{"compound": "gaseous NiI(NH2)⁺", "system": "doublet, rearranged, cation of: amidoiodonickel", "method": "ωB97X-D3(BJ)", "remark": "a ground state's spin is unsure", "R_Ni–I [angstrom]": 2.651, "R_Ni–N [angstrom]": 1.964}